ν-dysprosium borate (P-1) was studied in DFT (r2SCAN), where its static permittivity equals 12.
Ca2Hf7O16 (calcium hafnium oxide) (R-3) was studied in hybrid DFT (HSE06), where its static permittivity equals 18.
Within HSEsol, Cu3TaTe2S2 (Cmm2) is found to have a static permittivity of 7.
Within hybrid DFT (HSE06), Al2Sn2O7 (aluminum tin oxide) (C2/c) is found to have a static permittivity of 8.
Within hybrid DFT (HSE06), Bi3In5S12 (bismuth indium sulfide) (P-1) is found to have a static permittivity of 52.
Within r2SCAN+rVV10, Na2H4TeO6 (C2/c) is found to have a static permittivity of 5.
K3InP2 (potassium indium phosphide) (Ibam) was studied in hybrid DFT (HSE06), where its static permittivity equals 13.
lutetium pyrogermanate (C2/m) was studied in hybrid DFT (HSE06), where its static permittivity equals 11.